{"compound": "Sc5VN6", "space_group": "P-3m1", "method": "DFT (PBE)", "formation energy [eV atom⁻¹]": -1.76}
{"compound": "InBAsSb", "space_group": "Pmm2", "method": "r2SCAN meta-GGA", "formation energy [eV atom⁻¹]": 0.24}
{"compound": "ordered Ba0.5Sr0.5ZrO3", "space_group": "Pmm2", "method": "SCAN", "remark": "doubtful: it includes the strain energy of another functional's geometry", "formation energy [eV atom⁻¹]": -3.66}
{"compound": "GaSbS3", "space_group": "C2/m", "method": "PBE+D3(BJ)", "formation energy [eV atom⁻¹]": -0.46}
{"compound": "InGa4AlN6", "space_group": "P3m1", "method": "MS2", "remark": "doubtful: it includes the strain energy of another functional's geometry", "formation energy [eV atom⁻¹]": -0.48}
{"compound": "tetragonal scheelite KO4I", "method": "r2SCAN meta-GGA", "remark": "doubtful: it includes the strain energy of another functional's geometry", "formation energy [eV atom⁻¹]": -0.85, "experiment": "formation enthalpy = -467.2 kJ/mol, or -0.807 eV/atom (298 K)"}
{"compound": "WSi3O8", "space_group": "Pmm2", "method": "r2SCAN meta-GGA", "remark": "doubtful: it includes the strain energy of another functional's geometry", "formation energy [eV atom⁻¹]": -2.46}
{"compound": "Sr2ZrPbO6", "space_group": "P4/mmm", "method": "DFT (PBE)", "formation energy [eV atom⁻¹]": -2.40}
{"compound": "W3TaS5Se3", "space_group": "P3m1", "method": "r2SCAN meta-GGA", "remark": "doubtful: it includes the strain energy of another functional's geometry", "formation energy [eV atom⁻¹]": -0.84}
{"compound": "ordered Sn0.25Ge0.75", "space_group": "P-4m2", "method": "r2SCAN+D3(BJ)", "remark": "doubtful: it includes the strain energy of another functional's geometry", "formation energy [eV atom⁻¹]": 0.05}
{"compound": "TaWSe2Te2", "space_group": "P-6m2", "method": "SCAN", "remark": "doubtful: it includes the strain energy of another functional's geometry", "formation energy [eV atom⁻¹]": -0.42}
{"compound": "ordered Ge0.25Sn0.75O", "space_group": "Cm", "method": "rev-vdW-DF2", "formation energy [eV atom⁻¹]": -1.29}
{"compound": "Mo4S5Se3", "space_group": "P3m1", "method": "PBE+D3(BJ)", "formation energy [eV atom⁻¹]": -0.87}
{"compound": "VNbCSi", "space_group": "R3m", "method": "DFT (PBE)", "remark": "doubtful: it includes the strain energy of another functional's geometry", "formation energy [eV atom⁻¹]": -0.43}
{"compound": "ZrPtGe2", "space_group": "Pmc21", "method": "DFT (PBE)", "remark": "doubtful: it includes the strain energy of another functional's geometry", "formation energy [eV atom⁻¹]": -0.48}
{"compound": "Hf2ZrCN2", "space_group": "P3m1", "method": "PET-OMAD-S (machine-learned potential)", "formation energy [eV atom⁻¹]": -1.69}